SrCa3Al6O13 (R3m) by PBEsol → Ca4Al6O13–Sr4Al6O13 mixing energy (I-43m endmembers as reference) 2.690 meV per atom